Calculated properties

a-InGaZnO4 model prepared by cooling at 3 K/ps, In atom (neighbours O at 2.04, 2.08, 2.17, 2.17 and 2.32 Å; nearest metal In at 3.15 Å; 4.93 Å from the defect) at an O vacancy (charge +1; the missing O was bonded to 1 In, 1 Ga and 2 Zn; nearest metals Zn at 1.9 Å, Ga at 2.0 Å, In at 2.5 Å, Zn at 2.9 Å and Ga at 3.7 Å); HSE06 on r2SCAN geometries (remark: a learned potential made the glass; this form is never the stable one in HSE06); N_s↑ − N_s↓ in the atom's PAW sphere: 0.004 electrons; p-projected spin density integrated over the atomic PAW sphere: 0.003 electrons; d spin density integrated over the atom's PAW sphere: 0.001 electrons